compound; space group; system; functional; remark; result; expt.
orthorhombic Ge7C; Amm2; (001) biaxial strain, ε = +0.8%; PBEsol; -; softest optical mode frequency at q = 0 (negative if unstable) 51.30 cm-1; -
Cu4SiGeSe6; Cm; -; PET-OMat-S (machine-learned potential); -; softest optical mode frequency at q = 0 (negative if unstable) 45.85 cm-1; -
rhombohedral KNbO3; -; -; PBEsol; -; softest optical mode frequency at q = 0 (negative if unstable) 176.7 cm-1; -
LaSc3S4; Pm-3m; +0.75% biaxial strain in the (001) plane; HSE12; -; softest optical mode frequency at q = 0 (negative if unstable) 94.16 cm-1; -
ThCr2Si2-type LaNi2As2; -; (001) biaxial strain, ε = +1.5%; PET-MAD-S 1.6 (machine-learned potential); -; softest optical mode frequency at q = 0 (negative if unstable) -50.97 cm-1; -
orthorhombic W2SiGe; Cmmm; -; PET-OMat-S (machine-learned potential); -; softest optical mode frequency at q = 0 (negative if unstable) -153.3 cm-1; -
monoclinic CuAu2; C2/m; -; EAM (force field); -; softest optical mode frequency at q = 0 (negative if unstable) 63.62 cm-1; -
tetragonal SnGe3; P-4m2; -; PBEsol; "metallic, and in good metals electrons carry most of the heat; the lattice part leaves out scattering by electrons, so may be too high"; "softest optical mode frequency at q = 0 (negative if unstable) 57.07 cm-1; average κ_L at 300 K 23.83 W/(m K); κ_ph(300 K) perpendicular to the c axis 23.82 W/(m K); κ_L along the c axis at 300 K 23.85 W/(m K); Tr(κ_L)/3 at 300 K with zero isotopic mass variance 25.77 W/(m K)"; -
cubic AgTeF6; Fm-3m; -; PET-MAD-S 1.6 (machine-learned potential); -; softest optical mode frequency at q = 0 (negative if unstable) 35.45 cm-1; -
tetragonal AgMg2GaO4; I-42m; +1.12% shear, axes [001] and [100]; r2SCAN; -; softest optical mode frequency at q = 0 (negative if unstable) 88.48 cm-1; -
Al6P3AsSb2; P3m1; +0.5% uniaxial strain along [0001]; r2SCAN; -; "softest optical mode frequency at q = 0 (negative if unstable) 41.19 cm-1; average κ_L at 300 K 26.16 W/(m K); κ_ph(300 K) perpendicular to the c axis 33.70 W/(m K); Tr(κ_L)/3 at 300 K with zero isotopic mass variance 26.38 W/(m K)"; -
1T-PdSe2; P-3m1; +1% uniaxial strain along [0001]; rev-vdW-DF2; -; softest optical mode frequency at q = 0 (negative if unstable) 121.3 cm-1; -
rhombohedral YMn2Cu; R3m; fixed YMn2Zn cell; PBEsol; doubtful; softest optical mode frequency at q = 0 (negative if unstable) 118.3 cm-1; -
beta-MoGe2; I4/mmm; -0.8% uniaxial strain along [001]; r2SCAN; -; softest optical mode frequency at q = 0 (negative if unstable) 189.2 cm-1; -
MgLaCuAu; R3m; -; PBEsol; -; "softest optical mode frequency at q = 0 (negative if unstable) 92.69 cm-1; phonon resistivity ρ_ph perpendicular to c at T = 300 K 18.80 μΩ-cm; phonon contribution to the c-axis resistivity at 300 K 49.93 μΩ-cm; electron-phonon coupling parameter 0.469; 300 K electron mean free path 5.371 nm"; -
wurtzite BeO; P63mc; +5.4% shear strain between [11-20] and [0001]; r2SCAN; -; "softest optical mode frequency at q = 0 (negative if unstable) 335.9 cm-1; average κ_L at 300 K 317.6 W/(m K); κ_ph(300 K) perpendicular to the c axis 322.4 W/(m K); κ_L along the c axis at 300 K 307.8 W/(m K); Tr(κ_L)/3 at 300 K with zero isotopic mass variance 324.3 W/(m K)"; "unstrained BeO (P63mc): thermal conductivity 250 W/(m K) (substrate), thermal conductivity 210 W/(m K) (300 K); unstrained BeO (bromellite, P63mc): thermal conductivity 370 W/(m K) (in the basal plane)"
Mo4STe7; P3m1; -1% uniaxial strain along [0001]; r²SCAN+rVV10; -; softest optical mode frequency at q = 0 (negative if unstable) 17.12 cm-1; -
Al3InS6; Cm; +3% biaxial strain in the (001) plane, other dimensions held; r2SCAN; -; "softest optical mode frequency at q = 0 (negative if unstable) 65.89 cm-1; average ε_∞ 3.947; static refractive index n(0) averaged over directions 1.987"; -
trigonal HfZrPtSe6; P3m1; (0001) biaxial strain, ε = -0.5%; rVV10; -; softest optical mode frequency at q = 0 (negative if unstable) 20.40 cm-1; -
Hf4GeSn3; P-43m; on the lattice of Pb4GeSn3; r2SCAN; -; softest optical mode frequency at q = 0 (negative if unstable) 43.26 cm-1; -
rhombohedral Ga5Al2SbAs6; R3m; +2% uniaxial deformation along [11-20]; MACE-MPA-0 (machine-learned potential); -; softest optical mode frequency at q = 0 (negative if unstable) 28.88 cm-1; -
cubic KAg3TiSe4; P-43m; -; PBEsol+SOC; -; softest optical mode frequency at q = 0 (negative if unstable) 38.75 cm-1; -
InAl3P4; Pmm2; on the lattice of InAl3As4; SevenNet-l3i5 (machine-learned potential); -; softest optical mode frequency at q = 0 (negative if unstable) 95.49 cm-1; -
In3Ga2AlAs6; C222; -; PET-OMAD-S (machine-learned potential); -; "softest optical mode frequency at q = 0 (negative if unstable) 52.64 cm-1; average κ_L at 300 K 12.80 W/(m K); Tr(κ_L)/3 at 300 K with zero isotopic mass variance 12.84 W/(m K)"; -